Simulation summary

At the vdW-DF3-opt1 level, the (11-20) face of In1 N1 Ti2 in R3m (d_slab = 9.1 Å) shows a density of states within about 0.2 eV of the Fermi energy of 0.638 states/eV per atom.
According to DFT-r2SCAN, a neutral missing Ga atom (v_Ga) (4-fold site) in Ga4 Mg1 O8 Zn1 in C2/m (cell size N_atoms = 28) has a total spin magnetic moment of the cell of 3 μB and a largest single-site spin moment (m_max) of 0.616 μB.
According to DFT-HSE06, a neutral missing Li atom (v_Li) in C1 Li1 N1 S1 in Pnma (32-atom supercell, referenced to the pure elements) (remark: doubtful: it includes the strain energy of another functional's geometry) has an E_f of 4.04 eV.
According to DFT-HSE06, the (110) face of Ag5 Mg4 Sn1 in P4/mmm (d_slab = 9.6 Å) has a vacuum work function of 4.05 eV.
At the PET-OMat-S+D3(BJ) (machine-learned potential) level, WMo4Se10 in Cm shows a formation energy from the elements of -0.66 eV per atom.
According to PET-MAD-S 1.6 (machine-learned potential), the (100) face of Mg1 Pd1 Sr1 in Pnma (d_slab = 15.0 Å) has a γ_surf of 0.89 J m-2.
At the DFT-HSE06 level, In1 Np2 Rh2 in P4/mbm shows a density of states within about 0.2 eV of the Fermi energy of 0.509 states/eV per atom, a spin polarization around the Fermi energy of 13.89 % and a largest single-site spin moment (m_max) of 3.154 μB.
At the r2SCAN+D3(BJ) level, a 2D form of S1 Te1 W1 in Pmma (3-layer slab) shows an electron affinity (EA) of 3.91 eV.
According to BEEF-vdW, a neutral missing Ni atom (v_Ni) in Ge1 Ir1 Ni2 in P4/mmm (cell size N_atoms = 32) has a density of states within about 0.4 eV of the Fermi energy of 0.933 states/eV per atom.
According to DFT-HSE06, a neutral O interstitial in La6ZrO12 in R-3 (38-atom cell) has a density of states within about 0.4 eV of the Fermi energy of 0.746 states/eV per atom.
At the HISS level, the (110) surface of W5Ag2 in C2/m (13.1 Å film) shows a density of states within about 0.2 eV of the Fermi energy of 0.500 states/eV per atom.
At the r2SCAN+SOC level, CaAu2AgAl2 in P-3m1 shows a density of states within about 0.2 eV of the Fermi energy of 0.349 states/eV per atom.
At the PBEsol+DMFT level, Hg substituting for Al in FeAl in Pm-3m (12.5% Hg) shows a maximum dynamically screened moment of a d shell in the paramagnetic state of 0.940 μB and a maximum short-time (τ = 0) d-shell moment of 1.906 μB.
According to r2SCAN+rVV10, La1 Ni2 O5 Y1 in Pm has an electron band mass of 2.21 m_0.
According to RS-DDH, a neutral missing O atom (Va_O) (site 1 of 4) in O7 P2 V1 in P1 (cell size N_atoms = 40) has a calculated largest energy gap near the Fermi level of 5.136 eV, a calculated energy gap between occupied and unoccupied states of 5.136 eV, a total spin magnetic moment of the cell of 6 μB and a largest single-site spin moment (m_max) of 1.551 μB.
At the DFT-PBEsol level, La2Ag4InGa3 in P-4m2 shows a density of states within about 0.4 eV of the Fermi energy of 0.613 states/eV per atom.
According to DFT-HSE06, Lu at the Sc position (Lu_Sc) in C1 Sc1 Sn1 Zr1 in P-3m1 (1 of 8 replaced) has a density of states within about 0.4 eV of the Fermi energy of 0.329 states/eV per atom.
At the PET-OMat-S (machine-learned potential) level, a neutral missing Ag atom (v_Ag) in Ag1 Al3 Ti2 in Amm2 (36-atom supercell, referenced to the pure elements) shows an E_f of 1.63 eV.
At the TPSS level, Ag1 B1 C4 N2 P2 in Cmm2 shows a formation energy from the elements of 0.51 eV per atom.
According to DFT (LDA), K3 Nb1 O2 S1 Se1 in Cm (remark: doubtful: it includes the strain energy of another functional's geometry) has a formation energy from the elements of -1.84 eV per atom.
According to DFT-r2SCAN, Sb at the Se position (Sb_Se) in Al1 Ga3 Se1 Te5 in Cm (1 of 5 replaced) has an energy of substitution of 1.51 eV.
According to DFT-PBEsol, the (11-20) face of Hg3 S2 Se1 in P3m1 (d_slab = 8.4 Å) (remark: doubtful: the cells may differ in a second way, such as a distortion that only some of them made, so their differences needn't come from the stated change) has an ionization energy of 5.44 eV.
At the r2SCAN+rVV10 level, S at the O position (S_O) (site 4 of 6) in O8 P2 W1 in P-1 (1 of 32 replaced) shows a calculated largest energy gap near the Fermi level of 2.146 eV and a calculated energy gap between occupied and unoccupied states of 2.146 eV.
At the r2SCAN+D4 level, a neutral native F interstitial (F_i) in Cd1 F6 Mg1 Rb2 in Fm-3m (30-atom supercell, referenced to the pure elements) (remark: doubtful: it includes the strain energy of another functional's geometry) shows an E_f of 0.95 eV.
At the DFT-PBEsol level, Ni1 P1 Pd1 in P4/nmm (remark: without LO-TO splitting) shows a maximum zone-center phonon frequency (no LO-TO splitting) of 414 cm-1.
According to DFT-PBEsol, the (10-11) face of Co2 Sb3 in R-3c (d_slab = 10.5 Å) has a vacuum work function of 4.59 eV.
At the DFT-PBEsol level, a neutral N vacancy in NbMoN2 in P-6m2 (36-atom cell) shows a density of states within about 0.4 eV of the Fermi energy of 0.374 states/eV per atom.
At the DFT-HSE06 level, the (100) face of Ba1 Ca1 Cd1 Sb2 in Cmc2_1 (d_slab = 9.4 Å) shows an electron affinity (EA) of 2.80 eV.
According to SCAN+rVV10, the (010) face of Ag2 Al2 Cu1 in Imm2 (d_slab = 3.8 Å) has a vacuum work function of 4.17 eV.
At the mTASK level, a (110)-oriented film of Hf1 In1 Pd2 (thickness ~10 Å, Sn replacing the outermost In atoms) shows a density of states within about 0.2 eV of the Fermi energy of 0.422 states/eV per atom.
According to DFT-r2SCAN, a neutral missing Al atom (v_Al) in Al1 Pt2 Ti1 in P4/mmm (cell size N_atoms = 32) has a density of states within about 0.4 eV of the Fermi energy of 0.621 states/eV per atom.
At the DFT-r2SCAN level, Cd at the In position (Cd_In) in MgAg2InF7 weberite (1 of 4 replaced) shows a lattice constant a of 7.466 Å, a unit-cell edge length b of 10.64 Å, a lattice parameter c of 7.698 Å, a mean dopant-site bond length (CN = 6) of 2.236 Å and a change in average atomic volume of -0.827 %.